HfRh4Zn2Al [P4/mmm], Pt substituting for Rh, 1 in 16; DFT-PBEsol; substitutional energy: -0.21 eV
2H-NbSe2, Cr_Nb defect, 1 out of 8; rVV10; substitutional energy: 1.19 eV